Within r2SCAN ΔSCF on r2SCAN+rVV10 geometries, a surface Al atom (bonded to 5 O, and to O of the adsorbate; 1.9 Å below the adsorbate-free surface's top heavy atom) beside intact adsorbed EtCOOH on amorphous Al2O3 surface with OH at an areal density of 7.2 nm⁻² (surface coverage 0.90 nm⁻²) (remark: one small patch, and a learned potential made the glass; the surface is metastable, as it has a lower form) is found to have a XPS chemical shift of Al 2p3/2 from the substrate component of 0.68 eV, an initial-state Al 2p3/2 chemical shift referenced to the substrate signal of 0.53 eV and an Al 2p3/2 XPS shift due to final-state effects, measured from the substrate's own peak of 0.15 eV.
A surface Al atom (bonded to 3 N and 2 F; 1.7 Å below the adsorbate-free surface's top heavy atom) beside reacted SiCl4 (split into Cl3Si (on F) and Cl (on Al)) on AlN(0001), with three F for every four top Al atoms (coverage 1.00 per nm²) was studied in r2SCAN ΔSCF on r2SCAN+rVV10 geometries (remark: its lab check passed, but had no case like this; the slab has an unscreened polarization field; the slab's own field lowers the top's lines by roughly 0.55 eV against the substrate's; other products may be lower), where its XPS chemical shift of Al 2p3/2 from the substrate component equals 0.92 eV and its initial-state Al 2p3/2 chemical shift referenced to the substrate signal equals 0.63 eV.
A surface Al atom (bonded to 6 Ru and 3 Al, and to 2 C of the adsorbate; 0.1 Å below the adsorbate-free surface's top heavy atom) beside intact adsorbed (benzene)(1,3-cyclohexadiene)ruthenium on bare RuAl(110) (coverage 1.00 per nm²) was studied in RPBE ΔSCF on r2SCAN+rVV10 geometries (remark: its lab check passed, but had no case like this; partly dissociated, with a bond stretched by over 18%; at best metastable, as a reacted form is lower), where its XPS chemical shift of Al 2p3/2 from the substrate component equals 0.50 eV.
Within r2SCAN ΔSCF on r2SCAN+rVV10 geometries, a surface Al atom (bonded to 6 Ni and 4 Al, and to Cl of the adsorbate; level with the adsorbate-free surface's top heavy atom; one of 3 alike) beside reacted PCl3 (split into P (on Al and Ni) and 3 × Cl (on Al and Ni)) on bare NiAl(110) (coverage 1.08 per nm²) (remark: its lab check passed, but had no case like this; other products may be lower) is found to have a XPS chemical shift of Al 2p3/2 from the substrate component of 0.38 eV, an initial-state Al 2p3/2 chemical shift referenced to the substrate signal of 0.57 eV and an Al 2p3/2 XPS shift due to final-state effects, measured from the substrate's own peak of -0.19 eV.